Within r²SCAN, the (010) surface of Zr3NiPt2ZnAl2 (Amm2) (ending in Pt over Zr) is found to have a work function of 4.43 eV.
Within r²SCAN, the (011) surface of Zr2TiN (Immm) (ending in Zr over N) is found to have a work function of 3.44 eV.
The (101) surface plane of Ti₃Ni₄Sb₄ (titanium nickel antimonide) (I-42m, #121) (Sb termination above Ni) was studied in r²SCAN, where its work function equals 4.51 eV.
Within r²SCAN, the (311) surface of CuMnCr4Se8 (F-43m) (ending in Se (out of 3 Se) over Cr, 3 Se and Se) is found to have a work function of 5.69 eV.
The (110) surface plane of beta-protactinium trihydride (2 H termination above Pa) was studied in r²SCAN, where its work function equals 2.64 eV.
Within r²SCAN, the (10-11) surface plane of Hf-Mn compound HfMn₂ (P6₃/mmc, #194) (half a layer of Hf termination above HfMn) is found to have a work function of 3.92 eV.
Within r²SCAN, the (10-1) surface of NbRh (P2/m) (ending in half a plane of Rh over Nb) is found to have a work function of 4.34 eV.
Within r²SCAN+rVV10, the (31-2) surface plane of Sc₄SbTe₄ (C2/m, #12) (Sc₄SbTe₄ termination above Sc₄SbTe₄) is found to have a work function of 4.01 eV.